crystal & case & theory & remark & electron affinity χ [eV] \\
\hline
InGaS$_2$ & sheet, bilayer, 180° twist, S on top of In & r²SCAN+D3(BJ) & doubtful & 4.84 \\
WS$_2$ & sheet, bilayer, 0° twist, S at the hollow site & r²SCAN+rVV10 & doubtful & 3.96 \\
GaSe & sheet, bilayer, one layer rotated by 180°, Se at the hollow site & DFT-LDA & - & 4.10 \\
Bi$_2$SeTe$_2$ & sheet, bilayer, parallel stacking, Te over Se & MS2 & doubtful & 5.29 \\
InS & sheet & r²SCAN+D3(BJ) & - & 4.41 \\
CdBr$_2$ & sheet, bilayer, one layer rotated by 180°, Br directly above Br & DFT-LDA & - & 4.20 \\
Bi2SSe2 & sheet, two layers, turned 180°, Se over Bi & PBE+D4 & - & 5.05 \\
ZrSSe & sheet, two layers, turned 180°, S over Zr & r2SCAN meta-GGA & doubtful & 5.37 \\